Relaxed structures from a DFT study of Si on C's site at the C core of the basal 90° Shockley partial in SiC (P63mc)

They can include metastable forms and reference structures, such as a clean host or a free molecule. Learned potentials proposed many of the starting structures, and made any amorphous part.

The defect in the dipole's cell (C447Si449, charge +2, net moment 2 μB), relaxed in r2SCAN:
896
Lattice="19.5304 -20.1947 -1.4829 17.7455 20.1947 1.5496 0 0 12.3107" pbc="T T T"
Si 5.317 -2.267 -0.08
C 19.096 -17.969 -0.033
Si 20.892 -17.341 -0.032
C 15.688 -15.425 -0.014
C 20.979 -15.448 -0.01
Si 17.462 -14.799 -0.008
Si 22.77 -14.818 -0.003
C 17.499 -12.908 0.013
C 22.812 -12.915 0.022
Si 15.737 -12.276 0.014
Si 21.039 -12.282 0.02
Si 26.386 -12.306 0.044
C 10.43 -10.42 0.025
C 15.738 -10.398 0.033
C 21.052 -10.388 0.039
C 26.399 -10.391 0.05
Si 13.965 -9.782 0.034
Si 19.272 -9.758 0.04
Si 24.618 -9.744 0.048
C 8.649 -7.96 0.01
Si 10.425 -7.374 0.044
C 31.81 -5.316 0.027
Si 6.92 -4.902 -0.003
Si 28.179 -4.584 0.035
C 6.979 -3.042 -0.027
C 33.729 -2.811 -0.006
C 28.169 -2.607 0
Si 31.962 -2.155 -0.021
C 13.945 -7.905 0.052
C 19.252 -7.863 0.059
C 24.616 -7.828 0.063
C 29.973 -7.825 0.05
Si 15.7 -7.262 0.06
Si 21.024 -7.23 0.064
Si 26.399 -7.179 0.064
C 10.419 -5.527 0.071
C 15.65 -5.378 0.084
C 20.972 -5.338 0.085
C 26.384 -5.257 0.078
Si 12.146 -4.831 0.083
Si 17.398 -4.73 0.088
Si 22.74 -4.694 0.092
C 12.09 -2.94 0.125
C 17.287 -2.836 0.111
C 22.628 -2.799 0.122
Si 10.323 -2.435 0.149
Si 15.494 -2.223 0.121
Si 20.8 -2.189 0.115
Si 26.233 -2.087 0.13
C 15.273 -0.336 0.149
C 20.589 -0.304 0.134
Si 18.779 0.323 0.124
Si 13.456 0.279 0.198
Si 24.051 0.375 0.189
C 25.862 -0.222 0.3
C 9.865 -0.59 0.408
C 8.286 -0.563 1.112
C 29.602 -0.199 1.304
C 2.898 -0.317 1.428
Si 4.701 0.305 1.403
Si 31.409 0.393 1.43
C 4.917 2.196 1.443
Si 18.24 -17.33 1.508
C 23.648 -15.46 1.535
C 18.325 -15.44 1.528
Si 14.834 -14.775 1.529
Si 20.106 -14.807 1.532
C 14.858 -12.895 1.55
Si 7.769 -7.368 1.547
C 7.783 -5.515 1.538
C 4.422 -2.88 1.462
C 30.994 -2.759 1.531
Si 7.882 -2.405 1.46
Si 2.698 -2.216 1.462
Si 34.662 -2.187 1.527
Si 29.203 -2.064 1.501
C 34.867 -0.292 1.492
Si 36.673 0.335 1.504
C 31.583 2.276 1.5
Si 6.747 2.818 1.469
Si 33.36 2.885 1.513
Si 28.168 3.024 1.527
C 6.807 4.707 1.504
C 28.18 4.867 1.542
Si 29.95 5.452 1.54
C 12.206 9.779 1.548
Si 10.43 10.439 1.541
C 15.798 12.31 1.53
C 21.094 12.276 1.537
Si 17.582 12.93 1.529
Si 22.864 12.871 1.54
Si 12.241 12.973 1.527
C 22.895 14.745 1.519
C 17.641 14.825 1.508
Si 19.43 15.45 1.505
Si 14.096 15.483 1.504
C 19.548 17.35 1.475
Si 17.803 17.994 1.473
C 20.149 -12.91 1.554
C 25.483 -12.93 1.577
Si 13.093 -12.273 1.552
Si 18.382 -12.28 1.555
Si 23.707 -12.285 1.567
C 13.09 -10.409 1.568
C 18.389 -10.393 1.574
C 23.724 -10.383 1.582
Si 11.316 -9.813 1.568
Si 16.615 -9.765 1.576
Si 21.941 -9.751 1.582
Si 27.292 -9.743 1.592
C 11.306 -7.953 1.582
C 16.591 -7.876 1.595
C 21.929 -7.848 1.6
C 27.296 -7.816 1.599
Si 13.058 -7.304 1.593
Si 18.355 -7.243 1.601
Si 23.707 -7.209 1.605
Si 29.08 -7.173 1.588
C 13.024 -5.428 1.618
C 18.3 -5.355 1.622
C 23.668 -5.309 1.625
C 29.092 -5.237 1.575
Si 9.543 -4.931 1.605
Si 14.758 -4.756 1.626
Si 20.058 -4.714 1.628
Si 30.922 -4.663 1.563
Si 25.447 -4.649 1.628
C 10.502 2.082 1.636
C 15.943 2.201 1.643
C 21.255 2.229 1.642
C 26.435 2.388 1.637
Si 12.306 2.771 1.638
Si 17.706 2.838 1.635
Si 22.989 2.88 1.642
C 12.235 4.671 1.598
C 17.617 4.726 1.608
C 22.924 4.76 1.609
Si 8.623 5.298 1.559
Si 14.022 5.332 1.599
Si 19.381 5.365 1.605
Si 24.664 5.431 1.595
C 8.635 7.225 1.552
C 13.991 7.239 1.576
C 19.34 7.257 1.583
C 24.644 7.298 1.578
C 29.955 7.318 1.56
Si 12.205 7.866 1.567
Si 17.559 7.879 1.577
Si 22.869 7.892 1.58
Si 28.181 7.919 1.564
C 17.55 9.77 1.557
C 22.856 9.763 1.564
Si 15.776 10.407 1.55
Si 21.086 10.391 1.557
Si 26.398 10.372 1.568
C 9.554 -3.092 1.665
C 14.656 -2.861 1.655
C 19.942 -2.821 1.651
C 25.358 -2.746 1.665
Si 12.873 -2.266 1.674
Si 18.134 -2.203 1.651
Si 23.493 -2.161 1.665
C 12.571 -0.381 1.746
C 17.933 -0.317 1.665
C 23.235 -0.28 1.715
Si 16.121 0.309 1.677
Si 21.427 0.34 1.676
Si 10.697 0.184 1.861
Si 26.616 0.548 1.874
Si 7.47 0.218 2.768
Si 28.841 0.554 2.813
C 5.603 -0.358 2.886
C 19.093 -17.968 3.046
Si 20.889 -17.339 3.046
C 7.005 -2.983 3.008
Si 5.324 -2.259 2.986
C 32.221 -0.265 2.982
Si 2.049 0.326 2.972
Si 34.028 0.352 3.026
C 7.673 2.115 2.97
C 2.227 2.217 2.988
C 29.009 2.393 3.044
Si 4.036 2.841 2.986
Si 30.769 2.948 3.046
Si 5.919 5.356 3.039
C 14.972 14.842 3.046
C 20.282 14.805 3.05
Si 16.774 15.464 3.043
C 16.889 17.364 3.018
C 15.687 -15.424 3.064
C 20.977 -15.447 3.068
Si 17.461 -14.799 3.07
Si 22.766 -14.815 3.075
C 17.499 -12.907 3.091
C 22.81 -12.913 3.099
Si 15.737 -12.275 3.092
Si 21.038 -12.281 3.098
Si 26.387 -12.301 3.12
C 10.43 -10.421 3.103
C 15.737 -10.398 3.11
C 21.051 -10.387 3.117
C 26.399 -10.388 3.127
Si 13.965 -9.781 3.111
Si 19.272 -9.758 3.117
Si 24.618 -9.743 3.125
C 8.651 -7.96 3.09
C 13.945 -7.903 3.129
C 19.253 -7.862 3.136
C 24.616 -7.827 3.14
C 29.973 -7.824 3.128
Si 10.423 -7.364 3.118
Si 15.7 -7.261 3.136
Si 21.024 -7.229 3.142
Si 26.399 -7.179 3.142
C 10.415 -5.512 3.141
C 31.81 -5.316 3.105
Si 6.932 -4.862 3.055
Si 28.179 -4.584 3.112
C 33.729 -2.811 3.072
C 28.169 -2.607 3.078
Si 31.961 -2.155 3.057
C 34.199 2.239 3.05
Si 9.541 2.698 3.133
C 9.525 4.629 3.113
C 14.937 4.709 3.143
C 20.279 4.737 3.149
C 25.548 4.83 3.135
C 30.812 4.816 3.073
Si 11.32 5.3 3.128
Si 16.712 5.354 3.141
Si 22.031 5.382 3.144
Si 27.302 5.467 3.091
C 11.31 7.221 3.107
C 16.672 7.251 3.119
C 21.997 7.266 3.122
C 27.296 7.324 3.101
Si 9.531 7.87 3.091
Si 14.885 7.873 3.112
Si 20.219 7.882 3.119
Si 25.52 7.91 3.114
C 9.537 9.791 3.081
C 14.882 9.772 3.092
C 20.206 9.765 3.1
C 25.511 9.769 3.108
Si 13.105 10.417 3.085
Si 18.437 10.402 3.093
Si 23.737 10.379 3.101
C 13.125 12.329 3.069
C 18.455 12.298 3.072
C 23.738 12.252 3.084
Si 14.918 12.943 3.066
Si 20.23 12.914 3.071
Si 22.061 15.413 3.05
C 15.649 -5.376 3.16
C 20.972 -5.338 3.162
C 26.384 -5.256 3.156
Si 12.143 -4.825 3.16
Si 17.397 -4.729 3.165
Si 22.74 -4.694 3.17
C 12.086 -2.937 3.203
C 17.284 -2.835 3.187
C 22.628 -2.799 3.199
Si 10.324 -2.414 3.231
Si 15.489 -2.221 3.195
Si 20.801 -2.189 3.193
Si 26.233 -2.087 3.207
C 15.26 -0.335 3.219
C 20.591 -0.304 3.211
Si 18.782 0.324 3.2
C 13.247 2.169 3.188
C 18.612 2.215 3.178
C 23.871 2.26 3.188
Si 15.024 2.819 3.176
Si 20.361 2.853 3.176
Si 25.571 2.973 3.173
Si 13.43 0.278 3.26
Si 24.051 0.375 3.267
C 25.862 -0.222 3.377
C 9.892 -0.576 3.517
C 8.313 -0.56 4.168
C 29.599 -0.199 4.381
C 4.432 -2.876 4.535
Si 7.89 -2.395 4.527
Si 2.705 -2.215 4.535
C 2.92 -0.317 4.495
Si 4.743 0.3 4.451
Si 31.408 0.393 4.508
C 4.927 2.191 4.511
Si 6.765 2.786 4.514
C 17.989 19.892 4.529
Si 18.239 -17.329 4.587
C 23.65 -15.461 4.607
C 18.324 -15.44 4.606
Si 14.834 -14.775 4.606
Si 20.105 -14.807 4.611
C 14.857 -12.895 4.627
C 20.149 -12.91 4.633
C 25.483 -12.929 4.649
Si 13.093 -12.273 4.629
Si 18.382 -12.28 4.633
Si 23.707 -12.284 4.643
C 13.09 -10.408 4.645
Si 11.316 -9.81 4.644
Si 7.768 -7.357 4.62
C 7.781 -5.498 4.605
Si 30.922 -4.663 4.641
C 30.993 -2.759 4.608
Si 34.661 -2.187 4.606
Si 29.203 -2.064 4.579
C 34.864 -0.292 4.571
Si 36.669 0.336 4.583
C 31.583 2.276 4.578
Si 33.359 2.886 4.591
Si 28.168 3.024 4.604
C 6.813 4.69 4.569
C 28.18 4.867 4.619
Si 8.623 5.296 4.633
Si 29.95 5.452 4.617
C 8.634 7.225 4.629
C 29.955 7.318 4.637
Si 12.205 7.866 4.644
Si 28.181 7.919 4.641
C 12.206 9.779 4.626
C 17.55 9.77 4.635
C 22.856 9.763 4.643
Si 10.43 10.44 4.619
Si 15.776 10.407 4.628
Si 21.088 10.394 4.635
Si 26.399 10.373 4.647
C 15.798 12.31 4.608
C 21.098 12.281 4.614
Si 17.582 12.93 4.607
Si 22.87 12.881 4.617
Si 12.241 12.973 4.605
C 17.64 14.824 4.586
C 22.906 14.76 4.595
Si 19.428 15.449 4.584
Si 14.096 15.483 4.582
C 19.544 17.348 4.556
Si 17.8 17.995 4.554
C 18.389 -10.393 4.652
C 23.723 -10.382 4.66
Si 16.615 -9.765 4.653
Si 21.941 -9.75 4.66
Si 27.292 -9.743 4.67
C 11.306 -7.949 4.655
C 16.592 -7.876 4.672
C 21.929 -7.848 4.678
C 27.296 -7.816 4.677
Si 13.058 -7.302 4.669
Si 18.355 -7.243 4.678
Si 23.707 -7.209 4.683
Si 29.08 -7.173 4.666
C 13.024 -5.427 4.694
C 18.3 -5.355 4.699
C 23.668 -5.309 4.702
C 29.092 -5.237 4.653
Si 9.545 -4.923 4.681
Si 14.759 -4.756 4.702
Si 20.058 -4.714 4.705
Si 25.447 -4.649 4.706
C 9.559 -3.088 4.742
C 14.659 -2.861 4.732
C 19.943 -2.821 4.728
C 25.358 -2.746 4.743
Si 12.876 -2.265 4.75
Si 18.135 -2.203 4.726
Si 23.493 -2.161 4.743
C 17.934 -0.317 4.737
Si 16.122 0.309 4.745
C 10.511 2.087 4.714
C 15.944 2.202 4.718
C 21.255 2.229 4.72
C 26.435 2.387 4.714
Si 12.31 2.773 4.715
Si 17.707 2.838 4.711
Si 22.989 2.88 4.72
C 12.238 4.673 4.675
C 17.618 4.726 4.685
C 22.924 4.76 4.687
Si 14.024 5.334 4.676
Si 19.381 5.365 4.683
Si 24.664 5.431 4.673
C 13.992 7.24 4.653
C 19.34 7.257 4.66
C 24.644 7.298 4.656
Si 17.559 7.879 4.655
Si 22.869 7.892 4.658
C 12.585 -0.379 4.826
C 23.235 -0.28 4.793
Si 21.426 0.34 4.754
Si 10.718 0.191 4.949
Si 26.614 0.548 4.949
Si 7.485 0.223 5.787
Si 28.842 0.555 5.891
C 5.616 -0.356 5.958
Si 2.058 0.326 6.038
C 7.679 2.119 6.038
C 19.096 -17.969 6.123
Si 20.893 -17.34 6.122
C 15.687 -15.424 6.142
C 20.979 -15.448 6.145
Si 17.461 -14.798 6.148
Si 6.935 -4.857 6.128
C 7.013 -2.978 6.083
Si 5.331 -2.256 6.06
Si 31.96 -2.155 6.135
C 32.22 -0.265 6.06
Si 34.027 0.352 6.104
C 2.231 2.217 6.062
C 34.199 2.24 6.128
C 29.008 2.393 6.122
Si 4.041 2.84 6.052
Si 30.769 2.948 6.124
Si 5.919 5.359 6.102
C 13.125 12.33 6.147
C 18.456 12.299 6.149
Si 14.918 12.944 6.144
Si 20.232 12.916 6.149
C 14.972 14.842 6.124
C 20.286 14.806 6.127
Si 22.066 15.418 6.125
Si 16.774 15.464 6.121
C 16.887 17.363 6.097
Si 22.77 -14.818 6.151
C 17.499 -12.907 6.169
C 22.812 -12.915 6.177
Si 15.737 -12.275 6.17
Si 21.039 -12.282 6.176
Si 26.387 -12.305 6.197
C 10.43 -10.42 6.179
C 15.738 -10.398 6.188
C 21.052 -10.388 6.194
C 26.399 -10.39 6.205
Si 13.966 -9.782 6.187
Si 19.272 -9.758 6.195
Si 24.618 -9.743 6.203
C 8.651 -7.958 6.162
C 13.946 -7.905 6.204
C 19.252 -7.862 6.214
C 24.616 -7.828 6.218
C 29.972 -7.824 6.205
Si 10.424 -7.363 6.193
Si 15.701 -7.262 6.213
Si 21.024 -7.23 6.219
Si 26.399 -7.179 6.22
C 10.417 -5.511 6.216
C 15.652 -5.378 6.235
C 20.972 -5.338 6.24
C 26.384 -5.257 6.234
C 31.81 -5.316 6.183
Si 12.146 -4.826 6.236
Si 17.399 -4.73 6.241
Si 22.74 -4.694 6.248
Si 28.179 -4.584 6.19
C 33.728 -2.811 6.15
C 28.169 -2.608 6.156
Si 9.55 2.701 6.205
C 9.527 4.631 6.19
C 14.939 4.711 6.221
C 20.278 4.736 6.226
C 25.548 4.83 6.213
C 30.812 4.816 6.151
Si 11.323 5.302 6.204
Si 16.713 5.355 6.219
Si 22.031 5.382 6.222
Si 27.302 5.467 6.169
C 11.31 7.223 6.184
C 16.672 7.252 6.196
C 21.997 7.266 6.2
C 27.296 7.324 6.178
Si 9.531 7.872 6.168
Si 14.886 7.874 6.189
Si 20.22 7.883 6.196
Si 25.52 7.91 6.191
C 9.537 9.792 6.158
C 14.882 9.773 6.17
C 20.207 9.766 6.177
C 25.511 9.769 6.186
Si 13.105 10.417 6.163
Si 18.437 10.403 6.17
Si 23.738 10.382 6.178
C 23.74 12.256 6.161
C 12.091 -2.937 6.28
C 17.289 -2.837 6.263
C 22.628 -2.799 6.277
Si 10.329 -2.413 6.305
Si 15.497 -2.222 6.269
Si 20.8 -2.189 6.27
Si 26.234 -2.088 6.285
C 15.28 -0.335 6.29
C 20.589 -0.304 6.289
Si 13.465 0.279 6.324
Si 18.779 0.323 6.277
Si 24.051 0.376 6.344
C 13.255 2.171 6.263
C 18.611 2.214 6.255
C 23.872 2.26 6.265
Si 15.029 2.821 6.252
Si 20.36 2.852 6.254
Si 25.571 2.973 6.251
C 25.864 -0.222 6.455
C 9.894 -0.569 6.598
C 8.331 -0.559 7.201
C 29.596 -0.198 7.459
Si 4.734 0.305 7.509
C 4.435 -2.874 7.612
Si 7.897 -2.394 7.608
Si 2.707 -2.216 7.611
C 2.918 -0.316 7.569
C 34.867 -0.291 7.647
Si 31.407 0.394 7.586
C 4.929 2.197 7.582
Si 6.756 2.828 7.564
C 6.809 4.715 7.634
C 19.549 17.35 7.631
Si 17.803 17.995 7.63
C 17.995 19.892 7.602
Si 18.241 -17.329 7.664
C 23.653 -15.464 7.686
C 18.325 -15.44 7.683
Si 14.834 -14.775 7.684
Si 20.107 -14.808 7.688
C 14.858 -12.895 7.705
C 20.15 -12.911 7.71
C 25.485 -12.933 7.729
Si 13.093 -12.273 7.707
Si 18.382 -12.28 7.711
Si 23.709 -12.286 7.721
C 13.09 -10.409 7.723
C 18.389 -10.393 7.73
C 23.724 -10.384 7.737
Si 11.316 -9.813 7.72
Si 16.615 -9.765 7.731
Si 21.941 -9.751 7.737
Si 27.291 -9.744 7.747
C 11.307 -7.953 7.729
C 16.591 -7.876 7.75
Si 7.77 -7.363 7.694
Si 13.06 -7.307 7.744
Si 29.079 -7.173 7.743
C 7.786 -5.506 7.676
C 29.092 -5.238 7.731
Si 30.922 -4.663 7.719
C 30.992 -2.758 7.686
Si 34.663 -2.187 7.683
Si 29.202 -2.065 7.657
Si 36.674 0.336 7.659
C 31.582 2.276 7.656
Si 33.359 2.886 7.669
Si 28.168 3.024 7.682
C 28.18 4.867 7.697
Si 8.626 5.303 7.707
Si 29.95 5.452 7.695
C 8.635 7.228 7.706
C 13.993 7.241 7.731
C 19.34 7.257 7.738
C 24.644 7.298 7.733
C 29.955 7.318 7.715
Si 12.206 7.868 7.721
Si 17.559 7.88 7.732
Si 22.869 7.893 7.735
Si 28.181 7.919 7.718
C 12.207 9.78 7.704
C 17.55 9.771 7.712
C 22.856 9.764 7.719
Si 10.43 10.44 7.697
Si 15.776 10.407 7.705
Si 21.088 10.395 7.713
Si 26.399 10.374 7.722
C 15.798 12.31 7.686
C 21.099 12.282 7.692
Si 17.582 12.93 7.684
Si 22.871 12.883 7.694
Si 12.241 12.973 7.683
C 17.641 14.825 7.664
C 22.908 14.763 7.672
Si 19.431 15.45 7.66
Si 14.096 15.484 7.66
C 21.929 -7.848 7.755
C 27.296 -7.817 7.755
Si 18.355 -7.243 7.756
Si 23.707 -7.209 7.76
C 13.03 -5.434 7.766
C 18.3 -5.355 7.777
C 23.668 -5.309 7.78
Si 9.548 -4.928 7.756
Si 14.763 -4.759 7.778
Si 20.058 -4.715 7.783
Si 25.447 -4.649 7.784
C 9.566 -3.09 7.819
C 14.671 -2.865 7.806
C 19.942 -2.821 7.806
C 25.358 -2.746 7.821
Si 12.895 -2.272 7.821
Si 18.135 -2.204 7.805
Si 23.493 -2.162 7.82
C 17.934 -0.318 7.818
Si 16.122 0.308 7.825
Si 21.426 0.34 7.832
C 10.525 2.085 7.789
C 15.944 2.201 7.798
C 21.254 2.229 7.798
C 26.435 2.387 7.792
Si 12.319 2.779 7.79
Si 17.707 2.838 7.79
Si 22.989 2.88 7.798
C 12.241 4.677 7.753
C 17.618 4.726 7.763
C 22.924 4.76 7.764
Si 14.026 5.336 7.753
Si 19.381 5.365 7.76
Si 24.664 5.431 7.751
C 12.637 -0.382 7.876
C 23.235 -0.28 7.871
Si 10.812 0.192 7.988
Si 26.614 0.548 8.028
Si 7.389 0.356 8.697
C 5.602 -0.353 9.03
Si 28.843 0.555 8.972
C 7.003 -3.01 9.146
Si 5.333 -2.261 9.137
C 32.221 -0.264 9.137
Si 2.06 0.325 9.118
C 2.234 2.216 9.139
C 7.665 2.191 9.089
Si 4.044 2.837 9.132
C 19.097 -17.969 9.2
Si 20.894 -17.341 9.2
C 15.688 -15.424 9.219
C 20.98 -15.449 9.223
Si 17.462 -14.799 9.225
Si 22.771 -14.819 9.229
C 17.499 -12.907 9.246
Si 15.737 -12.276 9.247
C 8.65 -7.958 9.241
Si 6.93 -4.885 9.194
C 33.729 -2.81 9.227
C 28.169 -2.608 9.234
Si 31.961 -2.155 9.212
Si 34.029 0.352 9.181
C 34.2 2.24 9.206
C 29.008 2.393 9.2
Si 30.769 2.949 9.202
C 30.812 4.816 9.229
Si 5.922 5.353 9.185
Si 27.302 5.467 9.247
Si 9.531 7.872 9.246
C 9.537 9.792 9.236
C 14.882 9.773 9.247
Si 13.105 10.417 9.24
Si 18.437 10.403 9.248
C 13.125 12.33 9.224
C 18.456 12.299 9.227
C 23.74 12.255 9.238
Si 14.919 12.944 9.221
Si 20.232 12.916 9.226
C 14.973 14.842 9.202
C 20.287 14.807 9.204
Si 22.066 15.418 9.201
Si 16.775 15.464 9.198
C 16.889 17.364 9.174
C 22.813 -12.916 9.254
Si 21.039 -12.282 9.253
Si 26.387 -12.306 9.276
C 10.43 -10.419 9.257
C 15.738 -10.398 9.265
C 21.052 -10.388 9.272
C 26.399 -10.391 9.283
Si 13.965 -9.782 9.266
Si 19.273 -9.759 9.273
Si 24.618 -9.744 9.281
C 13.945 -7.904 9.283
C 19.252 -7.863 9.292
C 24.616 -7.828 9.296
C 29.973 -7.824 9.283
Si 10.427 -7.373 9.267
Si 15.7 -7.262 9.292
Si 21.024 -7.23 9.297
Si 26.399 -7.179 9.297
C 10.425 -5.525 9.286
C 15.651 -5.378 9.315
C 20.972 -5.338 9.318
C 26.384 -5.257 9.312
C 31.81 -5.316 9.26
Si 12.158 -4.84 9.311
Si 17.399 -4.73 9.32
Si 22.74 -4.694 9.325
Si 28.179 -4.584 9.268
C 17.288 -2.837 9.343
Si 20.8 -2.189 9.348
C 13.25 2.169 9.345
C 18.611 2.214 9.333
C 23.872 2.26 9.343
Si 9.554 2.713 9.27
Si 15.028 2.82 9.332
Si 20.361 2.852 9.331
Si 25.571 2.973 9.329
C 9.53 4.636 9.265
C 14.938 4.71 9.299
C 20.278 4.736 9.304
C 25.548 4.83 9.291
Si 11.325 5.305 9.281
Si 16.713 5.354 9.297
Si 22.031 5.382 9.299
C 11.311 7.224 9.262
C 16.672 7.252 9.274
C 21.997 7.266 9.277
C 27.296 7.324 9.256
Si 14.886 7.874 9.267
Si 20.22 7.882 9.273
Si 25.52 7.91 9.268
C 20.207 9.766 9.254
C 25.512 9.77 9.262
Si 23.737 10.381 9.255
C 12.121 -2.961 9.352
C 22.628 -2.799 9.355
Si 10.37 -2.446 9.373
Si 15.496 -2.225 9.35
Si 26.234 -2.088 9.363
C 15.275 -0.337 9.376
C 20.589 -0.304 9.367
Si 13.46 0.278 9.409
Si 18.779 0.323 9.356
Si 24.051 0.376 9.422
C 25.865 -0.222 9.533
C 10.15 -0.588 9.565
Si 8.48 -0.508 10.381
C 29.6 -0.199 10.538
C 2.92 -0.317 10.647
Si 4.737 0.305 10.609
Si 18.241 -17.33 10.741
C 4.437 -2.873 10.691
Si 7.859 -2.602 10.743
Si 2.706 -2.215 10.689
Si 29.203 -2.064 10.735
C 34.868 -0.292 10.724
Si 36.674 0.335 10.736
Si 31.409 0.394 10.664
C 4.929 2.191 10.666
C 31.583 2.276 10.734
Si 6.756 2.801 10.671
Si 33.36 2.886 10.746
C 6.813 4.696 10.724
C 17.641 14.825 10.741
C 22.903 14.754 10.749
Si 19.431 15.45 10.737
Si 14.096 15.484 10.737
C 19.55 17.35 10.708
Si 17.804 17.995 10.707
C 17.997 19.892 10.679
C 23.652 -15.464 10.765
C 18.326 -15.44 10.761
Si 14.834 -14.775 10.762
Si 20.107 -14.808 10.765
C 14.858 -12.895 10.783
C 20.15 -12.911 10.787
C 25.485 -12.935 10.808
Si 13.093 -12.273 10.784
Si 18.382 -12.281 10.789
Si 23.709 -12.287 10.799
C 13.09 -10.409 10.801
C 18.389 -10.393 10.808
C 23.724 -10.384 10.815
Si 11.316 -9.813 10.8
Si 16.615 -9.765 10.809
Si 21.941 -9.751 10.815
Si 27.291 -9.744 10.825
C 11.305 -7.952 10.811
C 16.591 -7.876 10.828
C 21.929 -7.848 10.833
C 27.296 -7.817 10.832
Si 7.767 -7.365 10.775
Si 13.059 -7.307 10.826
Si 18.355 -7.243 10.834
Si 23.707 -7.209 10.838
Si 29.08 -7.174 10.821
C 7.782 -5.504 10.763
C 29.092 -5.238 10.809
Si 9.566 -4.963 10.834
Si 30.922 -4.664 10.796
C 30.993 -2.759 10.764
Si 34.663 -2.187 10.76
Si 28.168 3.024 10.76
C 12.238 4.677 10.831
C 17.617 4.725 10.841
C 22.924 4.76 10.842
C 28.18 4.867 10.775
Si 8.625 5.297 10.788
Si 14.025 5.335 10.832
Si 19.381 5.365 10.838
Si 24.664 5.431 10.828
Si 29.95 5.452 10.773
C 8.635 7.225 10.784
C 13.993 7.241 10.809
C 19.34 7.256 10.815
C 24.644 7.298 10.811
C 29.955 7.318 10.792
Si 12.205 7.867 10.8
Si 17.559 7.88 10.81
Si 22.869 7.892 10.812
Si 28.181 7.92 10.796
C 12.207 9.779 10.782
C 17.55 9.771 10.79
C 22.856 9.763 10.797
Si 10.43 10.439 10.775
Si 15.776 10.407 10.783
Si 21.087 10.393 10.79
Si 26.398 10.373 10.8
C 15.798 12.31 10.763
C 21.097 12.28 10.77
Si 17.583 12.93 10.762
Si 22.868 12.876 10.772
Si 12.241 12.973 10.761
C 13.027 -5.434 10.852
C 18.3 -5.355 10.855
C 23.668 -5.309 10.858
Si 14.762 -4.76 10.859
Si 20.058 -4.715 10.861
Si 25.447 -4.649 10.861
C 9.595 -3.138 10.889
C 14.668 -2.865 10.89
C 19.942 -2.821 10.884
C 25.358 -2.746 10.898
Si 12.89 -2.279 10.906
Si 18.134 -2.203 10.884
Si 23.493 -2.161 10.898
C 17.932 -0.317 10.897
C 23.235 -0.281 10.948
Si 16.121 0.308 10.909
Si 21.426 0.34 10.91
C 10.507 2.09 10.871
C 15.943 2.201 10.876
C 21.254 2.229 10.875
C 26.435 2.387 10.87
Si 12.315 2.782 10.871
Si 17.707 2.838 10.868
Si 22.989 2.879 10.876
C 12.632 -0.386 10.992
Si 10.806 0.212 11.088
Si 26.616 0.548 11.108
Si 28.842 0.554 12.049
C 5.544 -0.353 12.155
C 32.222 -0.265 12.215
Si 2.057 0.324 12.198
Si 7.31 0.324 12.17
C 2.232 2.215 12.218
C 7.64 2.174 12.241
Si 4.042 2.837 12.216
Si 34.029 0.352 12.258
C 34.2 2.239 12.283
C 29.009 2.393 12.278
Si 30.769 2.949 12.28
C 9.523 4.63 12.345
C 30.812 4.816 12.306
Si 5.922 5.35 12.268
Si 27.302 5.467 12.325
C 11.31 7.222 12.34
C 27.296 7.324 12.334
Si 9.53 7.87 12.324
Si 14.886 7.873 12.345
Si 25.52 7.91 12.346
C 9.537 9.791 12.314
C 14.882 9.773 12.325
C 20.206 9.764 12.332
C 25.511 9.768 12.34
Si 13.105 10.417 12.318
Si 18.437 10.402 12.325
Si 23.737 10.379 12.333
C 13.125 12.329 12.302
C 18.455 12.299 12.304
C 23.738 12.252 12.316
Si 14.919 12.944 12.299
Si 20.231 12.914 12.304
C 14.973 14.842 12.279
C 20.286 14.807 12.282
Si 22.067 15.414 12.281
Si 16.775 15.464 12.276
C 16.889 17.364 12.25
C 13.248 2.17 12.424
C 18.611 2.214 12.411
C 23.872 2.26 12.421
Si 9.537 2.703 12.373
Si 15.027 2.82 12.41
Si 20.361 2.852 12.409
Si 25.571 2.973 12.407
C 14.937 4.71 12.377
C 20.278 4.736 12.382
C 25.548 4.83 12.368
Si 11.32 5.301 12.361
Si 16.712 5.354 12.375
Si 22.031 5.382 12.377
C 16.672 7.252 12.352
C 21.997 7.266 12.355
Si 20.219 7.881 12.351
C 17.995 19.892 13.757
